First-principles data

Task: estimate the r2SCAN result for W2AlGe3 (P4mm).
Answer: shortest W–Ge distance 2.64 Å and shortest Al–Ge distance 2.67 Å

Q: What does r2SCAN+U+rVV10 give for TlMnFeCl6 (P312)?
A: The shortest Fe–Cl distance is 2.40 Å, the shortest Mn–Cl distance is 2.52 Å and the shortest Tl–Cl distance is 3.13 Å.